Computed values

We ran ωB97X-D3(BJ) on gaseous GeOI (name: iodooxogermanium) and found that its vibrational wavenumber in the harmonic approximation (mode 1 out of 3, lowest first) is 128 cm⁻¹, its vibrational wavenumber in the harmonic approximation (mode 2 out of 3, lowest first) is 234 cm⁻¹ and its vibrational wavenumber in the harmonic approximation (mode 3 out of 3, lowest first) is 912 cm⁻¹.
We ran r2SCAN-D4/SMD//B3LYP-D4 on the aqueous-phase reaction of HF, aided by H₃O⁺, with the silicon nitride model compound SiF₃-NHSiH₃ to break the Si–N bond (microsolvated by 3 additional H2O, c(preassociated etchant) = 1 mol/L, associative path) (remark: this method missed its lab check; no saddle was found, so a constrained structure stands in for it) and found that its ΔG(separated reactants → Si-N cleavage TS3) at 25 °C is 8.8 kJ mol⁻¹.
We ran transition-state theory on r2SCAN+rVV10 on HfCl4 adsorbed on a full inhibitor layer of bis(dimethylamino)dimethylsilane (bound by SiMe2(NMe2)2 + H* → SiC4H12N* + C2H7N; 1.4 per nm²) on Cu₂O(100) with 5.6 bridging OH/nm² (model of native copper oxide) (slab cell with a surface area of 1.43 nm²) (remark: not checked against measurements; with estimated vibrations) and found that its Arrhenius activation energy of molecular desorption at 250 °C is 1.79 eV, its log10 of the pre-exponential for desorption of the adsorbed molecule without reaction, in s⁻¹, at 250 °C is 17.5, its log10 k_des (k_des in s⁻¹) for desorption of the intact molecule at 150 °C is -3.7, its log10 k_des (k_des in s⁻¹) for desorption of the intact molecule at 250 °C is 0.3 and its log10 k_des (k_des in s⁻¹) for desorption of the intact molecule at 350 °C is 3.1.
When C interstitial impurity inside a free-standing octahedral (1T) SnS₂ monolayer is calculated with rev-vdW-DF2 (remark: depends on the cell's size; the same atoms are lower as another defect; such values missed their lab check), the trap level E_t − E_v (1+/0) is 0.95 eV, the trap depth E_c − E_t (1+/0) is 0.54 eV, the (+1/0) charge transition level relative to the vacuum level is -6.00 eV, the trap level E_t − E_v (0/1-) is 2.04 eV, the trap depth E_c − E_t (0/1-) is -0.56 eV and the (0/-1) charge transition level relative to the vacuum level is -4.91 eV.